Computed values

## delta′-NbN (space group P63/mmc), F substituting for N, 1 in 18
HSE06 hybrid DFT results
energy of substitution: 2.05 eV

## Pt₅InGe (space group P4/mmm), Ir on the Pt site (IrPt) (12-fold site), 1/20 substitution
DFT (PBEsol) results
N(E) within ~0.4 eV of EF: 0.551 states/eV per atom

## YPt₂B₂C (yttrium platinum borocarbide) (space group I4/mmm)
DFT-LDA results
N(E) within ~0.4 eV of EF: 0.326 states/eV per atom

## GaAl5N4P2 (space group Cm), Ge substituting for P (site 2 of 2), 1 in 8
AK13 results
remark: doubtful
M_tot per cell: 1.002 μ_B